Computed values

formula & symmetry & system & method & remark & result \\
\hline
Ga3Al3P4N2 & P3m1 & - & Hartree-Fock & - & volume 17.5 Å³/atom \\
MgIn$_{2}$GaSn$_{2}$ & Ibam & - & optB88-vdW & doubtful: it includes the strain energy of another functional's geometry & formation energy -0.01 eV/atom \\
Br$_{2}$PSbSr$_{4}$ & P2$_{1}$/m & - & PBEsol & - & formation energy -1.57 eV/atom \\
Sn$_{2}$Cr$_{3}$Te$_{8}$ & C2/m & - & MACE-MPA-0 (machine-learned potential) & - & formation energy -0.21 eV/atom \\
W$_{4}$Ta$_{3}$Mo$_{9}$ & Pm$\bar{3}$m & (110) in-plane biaxial strain of +2.4% & r2SCAN-L & - & computed band gap 0.00 eV \\
Mo2Ru3Ni3 & P-6m2 & - & r2SCAN & - & volume 12.9 Å³/atom \\
Ag$_{8}$Ni & I4/mmm & (001) in-plane biaxial strain of +3% & r2SCAN+rVV10 & - & energy relative to the unstrained cell 6.030 meV/atom; mean in-plane stress, positive in tension 1.726 GPa \\
ordered Sn$_{0.125}$Ge$_{0.125}$Si$_{0.75}$ & C2 & C2 configuration & LDA & doubtful: it includes the strain energy of another functional's geometry & formation energy 0.06 eV/atom \\
BaBiN3 & Pm-3m & - & TM & - & density of states within about 0.2 eV of the Fermi level 1.142 states/eV per atom \\
GaAs & Cmcm & at the lattice parameters of InAs & r2SCAN & - & density of states within about 0.4 eV of the Fermi level 0.410 states/eV per atom \\
HfTi$_{2}$W$_{2}$N$_{5}$ & R3m & - & SCAN+rVV10 & doubtful: it includes the strain energy of another functional's geometry & formation energy -1.15 eV/atom \\
CuGaOSe & P3m1 & at 7.5 GPa & MACE-MPA-0 (machine-learned potential) & - & volume 15.7 Å³/atom \\